Calculated properties

gaseous SnH2(NHMe2), name: (dimethylamine)dihydridotin by ωB97M-V//ωB97X-D3(BJ) → proportion of Sn 5p character in the extra electron's orbital at the fragmented anion geometry 100 %, spatial extent (rms radius) of the excess-electron orbital in the fragmented anion 2.1 Å
gaseous SnH2(NH3), name: amminedihydridotin by ωB97M-V//ωB97X-D3(BJ) → proportion of Sn 5p character in the extra electron's orbital at the fragmented anion geometry 99 %, spatial extent (rms radius) of the excess-electron orbital in the fragmented anion 2.2 Å